Computed values

[HSE06] rhombohedral zinc indium hafnium oxide ZnIn₂HfO₆ (space group R3): computed smallest direct gap = 4.016 eV
[WC] cubic Mg-Ti-Ir-Ga compound MgTiIrGa (space group F4̄3m): computed smallest direct gap = 1.150 eV
[GW (G0W0@r²SCAN)] cubic V-Rh-Sn compound VRhSn (space group F4̄3m), lattice fixed to that of TaRhSn: computed smallest direct gap = 1.318 eV
[HSE06] trigonal indium gallium arsenide In₂GaAs₃ (space group P3m1): computed smallest direct gap = 0.382 eV
[HISS] orthorhombic rhodium gallium sulfide RhGaS (space group Pmn2₁), ε_[010] = +1%, uniaxial: computed smallest direct gap = 1.210 eV, energy relative to the unstrained cell = 1.035 meV/atom, uniaxial stress, positive in tension = 2.096 GPa
[r²SCANh] orthorhombic GeSiO₄ (space group Cmmm), biaxial ε∥ = -1%, (001) plane: computed smallest direct gap = 5.146 eV
[AK13] cubic cesium lithium antimonide CsLi₂Sb (space group Fm3̄m): computed smallest direct gap = 2.117 eV
[mBJ] tetragonal MgScNO (space group P4/mmm), P = 3 GPa: computed smallest direct gap = 1.911 eV
[WC] tetragonal cadmium magnesium oxide CdMg₃O₄ (space group P4̄m2): computed smallest direct gap = 1.687 eV
[M06-HF] trigonal Ba₃SSe₂ (space group P3̄m1): computed smallest direct gap = 7.845 eV
[HSE06+D3(BJ)] rhombohedral LaFClI (space group R3m): computed smallest direct gap = 4.161 eV
[HSE06] rhombohedral Ge₇Si₃ (space group R3m): computed smallest direct gap = 1.176 eV
[HSE12s] rhombohedral Mg₂SnGeSe₆ (space group R3): computed smallest direct gap = 0.979 eV
[r²SCAN] monoclinic Sc₂Se₂O₆ClF (space group Pm): computed smallest direct gap = 4.607 eV
[r²SCAN0] tetragonal copper zinc gallium telluride CuZn₂GaTe₄ (space group I4̄2m): computed smallest direct gap = 2.553 eV
[DD-r²SCANH] monoclinic cadmium nitride CdN₆ (space group C2), +2.4% [100] uniaxial strain, lateral dimensions fixed: computed smallest direct gap = 4.959 eV